Computed values

With LAK on r²SCAN geometries, we obtain for an O atom (bonded to 2 Ga and 1 Zn; 3.53 Å from the defect) at an O vacancy holding two H (charge +2; as one H on metal and a hydroxyl; the missing O was bonded to 3 Ga and 1 Zn; nearest metals Ga at 1.8 Å, Ga at 2.0 Å, Ga at 2.4 Å, Zn at 2.7 Å and Ga at 3.5 Å) in amorphous In-Ga-Zn oxide (In:Ga:Zn = 1:4:1) (remark: such values missed their lab check; a learned potential made the glass) a ¹⁷O C_Q of 6.01 MHz.